Computed values

Formula, Symmetry, Theory, Result
TaCuSi, Pnma, r2SCAN meta-GGA, orbital-resolved DOS at EF for Ta 5d (eV⁻¹ per Ta atom) 0.19; orbital-resolved DOS at EF for Cu 3d (eV⁻¹ per Cu atom) 0.029; orbital-resolved DOS at EF for Si 3p (eV⁻¹ per Si atom) 0.036
BaNbS₄, C2/c, r²SCAN+rVV10, orbital-resolved DOS at EF for Ba 5d (eV⁻¹ per Ba atom) 0.037; orbital-resolved DOS at EF for Nb 4d (eV⁻¹ per Nb atom) 0.91; orbital-resolved DOS at EF for S 3p (eV⁻¹ per S atom) 0.10
Y₅CS₄, I4/mmm, r2SCAN meta-GGA, orbital-resolved DOS at EF for Y 4d (eV⁻¹ per Y atom) 0.53; orbital-resolved DOS at EF for C 2p (eV⁻¹ per C atom) 0.10; orbital-resolved DOS at EF for S 3p (eV⁻¹ per S atom) 0.062
Ti5Si, R32, r2SCAN meta-GGA, orbital-resolved DOS at EF for Ti 3d (eV⁻¹ per Ti atom) 0.78; orbital-resolved DOS at EF for Si 3p (eV⁻¹ per Si atom) 0.14
Pd₄Pt₃Zn, C2/m, r2SCAN meta-GGA, orbital-resolved DOS at EF for Pd 4d (eV⁻¹ per Pd atom) 1.27; orbital-resolved DOS at EF for Pt 5d (eV⁻¹ per Pt atom) 1.62; orbital-resolved DOS at EF for Zn 3d (eV⁻¹ per Zn atom) 0.015
Rh₃S₄, Fd3̄m, r2SCAN meta-GGA, orbital-resolved DOS at EF for Rh 4d (eV⁻¹ per Rh atom) 0.43; orbital-resolved DOS at EF for S 3p (eV⁻¹ per S atom) 0.22
Cu3Au2Si, Cm, r2SCAN meta-GGA, orbital-resolved DOS at EF for Cu 3d (eV⁻¹ per Cu atom) 0.093; orbital-resolved DOS at EF for Au 5d (eV⁻¹ per Au atom) 0.095; orbital-resolved DOS at EF for Si 3p (eV⁻¹ per Si atom) 0.47
La2RhZn16, R3m, r2SCAN meta-GGA, orbital-resolved DOS at EF for La 5d (eV⁻¹ per La atom) 1.11; orbital-resolved DOS at EF for La 4f (eV⁻¹ per La atom) 0.13; orbital-resolved DOS at EF for Rh 4d (eV⁻¹ per Rh atom) 0.57; orbital-resolved DOS at EF for Zn 3d (eV⁻¹ per Zn atom) 0.010
VFeRuSi, F4̄3m, r2SCAN meta-GGA, orbital-resolved DOS at EF for V 3d (eV⁻¹ per V atom) 0.77; orbital-resolved DOS at EF for Fe 3d (eV⁻¹ per Fe atom) 0.58; orbital-resolved DOS at EF for Ru 4d (eV⁻¹ per Ru atom) 0.39; orbital-resolved DOS at EF for Si 3p (eV⁻¹ per Si atom) 0.16
Ca₁₄LaMg, P4/mmm, r2SCAN meta-GGA, orbital-resolved DOS at EF for Ca 3d (eV⁻¹ per Ca atom) 0.63; orbital-resolved DOS at EF for La 5d (eV⁻¹ per La atom) 1.09; orbital-resolved DOS at EF for La 4f (eV⁻¹ per La atom) 0.077
Sc12HfIn3, P4/mmm, r2SCAN meta-GGA, orbital-resolved DOS at EF for Sc 3d (eV⁻¹ per Sc atom) 0.71; orbital-resolved DOS at EF for Hf 5d (eV⁻¹ per Hf atom) 0.98; orbital-resolved DOS at EF for In 5s (eV⁻¹ per In atom) 0.009; orbital-resolved DOS at EF for In 5p (eV⁻¹ per In atom) 0.20
ZrPt₄Al₃, R3̄m, r2SCAN meta-GGA, orbital-resolved DOS at EF for Zr 4d (eV⁻¹ per Zr atom) 0.79; orbital-resolved DOS at EF for Pt 5d (eV⁻¹ per Pt atom) 0.20; orbital-resolved DOS at EF for Al 3p (eV⁻¹ per Al atom) 0.17
SrCuAuSi2, I-4m2, r2SCAN meta-GGA, orbital-resolved DOS at EF for Sr 4d (eV⁻¹ per Sr atom) 0.28; orbital-resolved DOS at EF for Cu 3d (eV⁻¹ per Cu atom) 0.12; orbital-resolved DOS at EF for Au 5d (eV⁻¹ per Au atom) 0.11; orbital-resolved DOS at EF for Si 3p (eV⁻¹ per Si atom) 0.36
YSc2Ru, Immm, r2SCAN meta-GGA, orbital-resolved DOS at EF for Y 4d (eV⁻¹ per Y atom) 0.67; orbital-resolved DOS at EF for Sc 3d (eV⁻¹ per Sc atom) 1.08; orbital-resolved DOS at EF for Ru 4d (eV⁻¹ per Ru atom) 0.22
La₂Rh₄GeSb₃, P4̄m2, r2SCAN meta-GGA, orbital-resolved DOS at EF for Sb 5p (eV⁻¹ per Sb atom) 0.32
Ag₄In₅, C2/m, r2SCAN meta-GGA, orbital-resolved DOS at EF for Ag 4d (eV⁻¹ per Ag atom) 0.048; orbital-resolved DOS at EF for In 5s (eV⁻¹ per In atom) 0.12; orbital-resolved DOS at EF for In 5p (eV⁻¹ per In atom) 0.38
MoGe, P2₁3, r2SCAN meta-GGA, orbital-resolved DOS at EF for Mo 4d (eV⁻¹ per Mo atom) 1.18; orbital-resolved DOS at EF for Ge 4s (eV⁻¹ per Ge atom) 0.025; orbital-resolved DOS at EF for Ge 4p (eV⁻¹ per Ge atom) 0.10
Nb₅Mo₄Ru, P4/mmm, r2SCAN meta-GGA, orbital-resolved DOS at EF for Nb 4d (eV⁻¹ per Nb atom) 0.31; orbital-resolved DOS at EF for Mo 4d (eV⁻¹ per Mo atom) 0.49; orbital-resolved DOS at EF for Ru 4d (eV⁻¹ per Ru atom) 0.41
Co8N, Fm-3m, r2SCAN meta-GGA, orbital-resolved DOS at EF for Co 3d (eV⁻¹ per Co atom) 0.77; orbital-resolved DOS at EF for N 2p (eV⁻¹ per N atom) 0.24
Ca₃YSc₃Te₈, R3̄m, r²SCAN+rVV10, orbital-resolved DOS at EF for Ca 3d (eV⁻¹ per Ca atom) 0.22; orbital-resolved DOS at EF for Y 4d (eV⁻¹ per Y atom) 0.38; orbital-resolved DOS at EF for Sc 3d (eV⁻¹ per Sc atom) 1.29; orbital-resolved DOS at EF for Te 5s (eV⁻¹ per Te atom) 0.003; orbital-resolved DOS at EF for Te 5p (eV⁻¹ per Te atom) 0.048
NdPt₂Si₂, P4/nmm, r2SCAN meta-GGA, orbital-resolved DOS at EF for Nd 5d (eV⁻¹ per Nd atom) 0.70; orbital-resolved DOS at EF for Pt 5d (eV⁻¹ per Pt atom) 0.32; orbital-resolved DOS at EF for Si 3p (eV⁻¹ per Si atom) 0.34
Ba₂MgZn₄Ge₃, P4̄m2, r2SCAN meta-GGA, orbital-resolved DOS at EF for Ba 5d (eV⁻¹ per Ba atom) 0.41; orbital-resolved DOS at EF for Zn 3d (eV⁻¹ per Zn atom) 0.009; orbital-resolved DOS at EF for Ge 4s (eV⁻¹ per Ge atom) 0.019; orbital-resolved DOS at EF for Ge 4p (eV⁻¹ per Ge atom) 0.30
La5FePb3, P63/mcm, r2SCAN meta-GGA, orbital-resolved DOS at EF for La 5d (eV⁻¹ per La atom) 0.50; orbital-resolved DOS at EF for La 4f (eV⁻¹ per La atom) 0.051; orbital-resolved DOS at EF for Fe 3d (eV⁻¹ per Fe atom) 0.45; orbital-resolved DOS at EF for Pb 6s (eV⁻¹ per Pb atom) 0.007; orbital-resolved DOS at EF for Pb 6p (eV⁻¹ per Pb atom) 0.15
Mo6Co7, R-3m, r2SCAN meta-GGA, orbital-resolved DOS at EF for Mo 4d (eV⁻¹ per Mo atom) 0.79; orbital-resolved DOS at EF for Co 3d (eV⁻¹ per Co atom) 0.80